## La4AsPTe2 in Pmm2
hybrid DFT (HSE06) results
volume: 31.1 Å³ per atom

## CeNi2Al3 in P6/mmm
DFT-LDA results
density of states within about 0.2 eV of the Fermi level: 0.904 states/eV per atom

## AlGa in R-3m, (0001) biaxial strain, ε∥ = -1.5%, ε⊥ = 0
DFT-LDA results
remark: without LO-TO splitting
highest zone-center phonon frequency: 273 cm⁻¹

## AgCd2AlS4 in I-42m
hybrid DFT (HSE06) results
theoretical band gap: 2.49 eV

## La2Te2HF in P-6m2
DFT-LDA results
remark: without LO-TO splitting
highest zone-center phonon frequency: 884 cm⁻¹

## gallium(III) sulfide in R-3m
M08-SO results
theoretical smallest direct gap: 3.769 eV
experiment: Ga2S3 (Cc): band gap 3.4 eV

## Mn2C in Pnnm
DFT (PBEsol) results
volume: 9.3 Å³ per atom

## Rb2PdPtO4 in Amm2, -1.2% biaxial strain in the (100) plane
OFR2 results
density of states within about 0.2 eV of the Fermi level: 0.755 states/eV per atom

## Ga2B2N3As in P3m1
rev-vdW-DF2 results
volume: 12.8 Å³ per atom

## Sn3GeO8 in Immm
hybrid DFT (HSE06) results
theoretical smallest direct gap: 2.977 eV
median energy of the optical transitions: 11.48 eV

## Hf4Pt4InGaSb2 in I-4
DFT (PBEsol) results
hole mass (harmonic mean over directions): 0.424 m_e
median energy of the optical transitions: 3.211 eV

## La2SnO2 in I4/mmm
MACE-MPA-0 (machine-learned potential) results
lowest optical phonon at the zone centre (negative if imaginary): 43.58 cm⁻¹

## Ti4Ge2SnPb in P2/m
MACE-MPA-0 (machine-learned potential) results
formation energy: -0.24 eV per atom

## Rh2Al3 in P-3m1
hybrid DFT (HSE06) results
density of states within about 0.2 eV of the Fermi level: 0.486 states/eV per atom
shear modulus (Hill average): 52.03 GPa
Young's modulus (Hill average): 141.1 GPa
elastic constant C11: 244.4 GPa
elastic constant C12: 121.6 GPa
elastic constant C13: 113.1 GPa

## CsRhS2 in R3m
optB88-vdW results
hole mass (harmonic mean over directions): 1.256 m_e
shear modulus (Hill average): 36.20 GPa
Young's modulus (Hill average): 92.31 GPa
elastic constant C11: 126.1 GPa
elastic constant C12: 47.22 GPa

## CaMg2AsSb in P3m1
DFT (r2SCAN) results
formation energy: -0.99 eV per atom

## LiLaS2 in R-3m
DFT (PBEsol) results
hole mass (harmonic mean over directions): 1.059 m_e
shear modulus (Hill average): 22.43 GPa
Young's modulus (Hill average): 57.69 GPa
elastic constant C11: 95.59 GPa
elastic constant C12: 36.03 GPa

## Mg5TeSe4 in Immm
MS2 results
formation energy: -1.23 eV per atom

## Sc3CrN in Pm-3m
DFT (r2SCAN) results
remark: not the ground state
bulk modulus: 103 GPa

## La2Er2In2O in I4/mmm
SevenNet-l3i5 (machine-learned potential) results
volume: 27.0 Å³ per atom

## YZrTiNi9 in R3m, (0001) biaxial strain, ε∥ = +2%, ε⊥ = 0
DFT (r2SCAN) results
mean distance to the nearest neighbour: 2.490 Å
shortest distance from Ti to its first shell of neighbours: 2.748 Å
longest distance from Ti to its first shell of neighbours: 3.233 Å

## Sr2HfTiSe6 in P4mm, at 0.5 GPa
DFT (r2SCAN) results
theoretical band gap: 0.00 eV

## BeSiSb2 in Pmm2
SevenNet-l3i5 (machine-learned potential) results
volume: 24.6 Å³ per atom

## HfGeSi2O8 in Pm
mTASK results
mean electron effective mass: 0.70 electron masses